At the DFT-HSE06 level, monoclinic In3Ca3S3I2Cl in Cm (remark: doubtful: it includes the strain energy of another functional's geometry) shows an E_mix (ref. CaInSCl and CaInSI, both R3m) of -0.400 meV atom⁻¹.